Computed values

1. three-reactant thermal ALD of molybdenum on the Mo(110) facet, with a MoOCl3 dose, then a HI dose, then a H2 dose, doses: 10 Pa for 2 s then 100 Pa for 10 s then 100 Pa for 10 s, with 5 s purges: a mean-field microkinetic model on r2SCAN+rVV10//rev-vdW-DF2 (worse than guessing on published processes) (remark: this model missed its lab check; saturation is unsure, as dense layers rebuild the surface; no growth of Mo; that may be false, as this functional puts deposition too far uphill) net growth per cycle of molybdenum at a deposition temperature of 100 °C 0.00 atoms/nm²